* clean Ir(111) surface, C atom (bonded to 3 H and N; one of 8 alike) of intact adsorbed Hf(NMe2)4, coverage 0.98 × 10¹⁴ cm⁻²: r²SCAN on r²SCAN+rVV10 geometries Bader charge of C (ground state) 0.33 e, Bader charge of C (with the core hole, counting its charge) -0.80 e, adsorbate's gain of Bader electrons with the core hole (which overstates the charge transfer) 0.55, range of the initial-state C 1s shifts over the like atoms (highest less lowest) 0.35 eV
* a free-standing (110) film of 10 cation layers cut from rock salt (Fm-3m) MgO, 2×2 cell, with 2 × (O added as a peroxide) on each face per 50 Å² cell: one-shot HSE06 on r²SCAN+rVV10 orbitals and geometries (remark: not checked against measurements; the k-mesh can miss a band edge) electron affinity (from the bulk band edge, mean of both faces) 0.20 eV
* gas-phase reaction NbF4(NH2) → NbF4 + NH2: ωB97M-V//PBE0-D3(BJ) (remark: not checked against measurements) bond dissociation enthalpy at 298 K 340.3 kJ/mol, Gibbs energy of reaction at 298 K and 1 bar 290 kJ/mol, Gibbs energy of reaction at 500 K and 1 bar 256 kJ/mol, Gibbs energy of reaction at 700 K and 1 bar 223 kJ/mol
* aqueous-phase Ge–O bond scission by F⁻ in the Ge(OH)₃-OSi(OH)₃ model cluster for the oxide of SiGe, extra explicit waters: 3, etchant: 1 M, mechanism: associative: ωB97M-V/SMD//B3LYP-D4 (remark: this method missed its lab check) gas-phase electronic part of the Gibbs energy barrier at 25 °C 51.3 kJ/mol, continuum solvation part of the Gibbs energy barrier at 25 °C 12.7 kJ/mol, zero-point part of the Gibbs energy barrier at 25 °C -3.2 kJ/mol, thermal enthalpy part of the Gibbs energy barrier at 25 °C -3.3 kJ/mol, entropic (-TΔS) part of the Gibbs energy barrier at 25 °C 6.8 kJ/mol